Task: estimate the r²SCAN with HSE06 band edges result for interstitial S in Bi2In4S9 in P-3c1 (remark: further charges may be stable).
Answer: (+4/+2) defect level above the top of the valence band 0.18 eV, (+4/+2) defect level below the bottom of the conduction band 1.77 eV, (+2/0) defect level above the top of the valence band 0.65 eV, (+2/0) defect level below the bottom of the conduction band 1.30 eV, (0/-2) defect level above the top of the valence band 1.67 eV and (0/-2) defect level below the bottom of the conduction band 0.28 eV